- vitreous As$_{2}$Se$_{3}$, one Ar atom, at one cell's bottleneck, in a ring of 6 As and 5 Se atoms, centred 2.1 Å from the nearest atom of the undisturbed glass, closest contact Ar to As 3.09 Å: r²SCAN+rVV10 (remark: a learned potential made the glass; the top is approximate, as no saddle converged) diffusion jump length λ 5.3 Å, greatest start-to-end displacement of an atom of the glass matrix in the activated hop 1.3 Å, ΔE‡ for that one hop from the shallower to the deeper site (coarser settings) 0.38 eV, single-hop migration barrier from the deeper site (coarser settings) 0.67 eV
- near-interface Ga dangling bond with three N back-bonds at SiO$_{2}$ on both polar faces of Al$_{0.25}$Ga$_{0.75}$N, 0.6 Å into the Al0.25Ga0.75N from interface 1, the metal face, (0001), of Al0.25Ga0.75N against SiO2, total charge 0, reaction: among the atoms of Ga-H + H2O, a step that breaks Ga-H, Ga-O and O-H and forms Al-O, Ga-O and H-H: HSE06 (remark: one path at one site in one model; a more direct path may be much lower; may include a change elsewhere in the stack; not checked against measurements) energy of the transition state with respect to a lone neutral passivated site and a free H$_{2}$O molecule -0.08 eV
- AlSc [Pm$\bar{3}$m], vacancy-assisted Na migration, Al-site substitutional–vacancy pair, vacancy also on the Al site: RPBE on r²SCAN geometries (remark: not checked against measurements) vacancy–solute binding energy, positive for attraction -0.02 eV
- ZB indium monophosphide, complex formed by an In vacancy and P-site S, charge 0, spin 1, about Cs symmetry, nucleus: P with 3 In at 2.55 to 2.56 Å, with the most spin, mean of 2 alike: DD-PBE0 on HSE06 geometries (remark: the ground state is unsure) Voronoi spin population of the atom 0.706 electrons
- α-cristobalite SiO$_{2}$(101) surface with 4.9 single silanol groups per nm², band of the wag of CH2 bonded to C and O (mixed with the umbrella of CH3 bonded to C; 3 modes per cell) at the reacting site after the step O-H* + Hf(OEt)4 → O-Hf(OEt)3* + EtOH, 1.6 nm² surface cell: rev-vdW-DF2 (remark: such values missed their lab check in r2SCAN+rVV10; the product may have lower forms) harmonic vibrational frequency (intensity-weighted average) 1357 cm-1
- bixbyite diindium trioxide, O-site B, defect charge +5, off-center B resembling an interstitial next to a vacancy, scattering by free carriers excluded, 1e20 defects per cm³: PBEsol (partly with r²SCAN force constants) + T-matrix and Boltzmann transport (remark: the same calculation in r2SCAN missed its lab check on dopants that give free carriers; the defect's scattering is probably a little low) LTC at 300 K with the defect modelled solely by changes in interatomic force constants 8.10 W m-1 K-1
- ordered Hf$_{0.5}$Zr$_{0.5}$O$_{2}$ [Pc], complex formed by Zr-site La and O-site F, polar orthorhombic phase, Hf and Zr in alternate (001) planes, charge +1, spin 1/2, on the O site with 2 Hf and 1 Zr at a mean 2.11 Å, about C1 symmetry, nucleus: O with 1 O at 2.07 Å, 1 Hf at 2.09 Å, 1 Zr at 2.12 Å and 1 La at 2.32 Å, with the most spin: DD-PBE0 on HSE06 geometries (remark: a lower, rearranged state exists) ¹⁷O Fermi contact term -56.3 MHz, uniaxial hyperfine constant b of the oxygen-17 nucleus (A∥ = a + 2b) -84.6 MHz, ¹⁷O quadrupole coupling constant -8.75 MHz, Voronoi spin population of the atom 0.514 electrons
- Al$_{3}$Pt$_{2}$ [P$\bar{3}$m1], free-standing 0.44 nm thick (10-10) film, 4 atomic layers, symmetric Al termination: PBEsol + non-self-consistent spin-orbit coupling on rescaled r²SCAN geometries DOS at E$_{F}$ 0.319 states/(eV atom)
- the reaction AlH(CH3)2* → AlH(CH3)* + CH3* on Al/Ni-terminated NiAl(110) precovered with 2.4 (Cp) per nm², 1.64 nm² cell: rev-vdW-DF2 (remark: this method missed its lab check on clean surfaces' barriers; the layer rearranges into a higher form than its reference, and a lower one may exist; the search may have missed a lower arrangement of the layer) E$_{a}$ from the adsorbed reactant 0.63 eV
- reaction Rh(MeCp)(chd)* → Rh(cyclo[C(CH2)CHCHCHCH])(chd)* + H* on Rh(100), chd: 1,3-cyclohexadiene: r²SCAN+rVV10//rev-vdW-DF2 (remark: the same calculation in rev-vdW-DF2 missed its lab check; an adsorbed state has a lower form, perhaps behind a barrier) E$_{a}$ from the adsorbed reactant 0.31 eV
- the reaction CH3OH* → CH3* + OH* on Mo(321) precovered with 1.2 PhEt per nm², 1.67 nm² cell, PhEt: ethylbenzene: optB88-vdW//rev-vdW-DF2 (remark: the same calculation in rev-vdW-DF2 missed its lab check on clean surfaces' barriers) E$_{a}$ from the adsorbed reactant 0.77 eV, activation energy of the reverse reaction from the separately adsorbed products 3.15 eV
- hydroxylated wz-ZnO(0001) (5.6 μ-OH nm⁻²), surface Zn atom (bonded to 3 O, and to O of the adsorbate; 1.4 Å below the adsorbate-free surface's top heavy atom) beside the adsorbed product of the step O-InEt2* + H2O → O-InEt(OH)* + C2H6 (earlier: InEt3 binds at O-H and loses Et as C2H6), θ = 0.92 nm⁻²: r²SCAN ΔSCF on r²SCAN+rVV10 geometries (remark: its lab check passed, but had no case like this; the slab has an unscreened polarization field; the slab's own field lowers the top's lines by roughly 0.2 eV against the substrate's; the product may have lower forms) Zn 2p3/2 chemical shift referenced to the substrate's own Zn 2p3/2 line -0.08 eV, ΔBE_initial(Zn 2p3/2) vs. substrate peak -0.23 eV